Formula  Space group  Case  Theory  Remark  Result
4H-PbI2  P63mc  sheet, 2 layers  PBEsol+D3(BJ)  -  electron affinity 3.7 eV
CoTe2  #58  neutral vacancy on the Te sublattice, 24-atom cell, Te-rich  r2SCAN  -  formation energy 1.2 eV
MgMnO2  #12  substitutional Fe on the Mn site, 1 in 8  SCAN  doubtful: it includes the strain energy of another functional's geometry  substitution energy 1.2 eV
HgInGaTe4  #82  -  PET-OMAD-S (machine-learned potential)  -  volume 32 Å³/atom
zinc-blende HgSe  -  (110) facet, 6.6 Å film  PBEsol  -  electron affinity 4.8 eV
MnCoB2  #26  -  PBEsol  -  mean distance from Mn to its 7 nearest neighbours 2.129 Å
IrCo2  #71  (100) facet, 6.4 Å film  PBEsol  doubtful  mean distance to the nearest neighbour 2.411 Å; distance between the film's outermost nuclei 4.990 Å; shortest distance between two atoms 2.384 Å
D03 Mg3La  -  (110) facet, 10.5 Å film  PBE+D3  -  work function 3.5 eV
BaLa2HfO6  #14  (001) facet, 13.1 Å film  SevenNet-l3i5+D3(BJ) (machine-learned potential)  -  surface energy 1.2 J/m2
TiNbO4  #113  neutral Ti-on-Nb antisite, 24-atom cell  r2SCAN  -  net spin moment of the cell 2.996 μB; largest spin moment on one atom 0.507 μB
InGaTe5  I-4  -  vdW-DF-C09  doubtful  electron effective mass 0.17 m_e
ordered Na1.5Li1.5Sb  #156  (11-20) facet, 7.6 Å film  HSE06@PBE  -  electron affinity 2.5 eV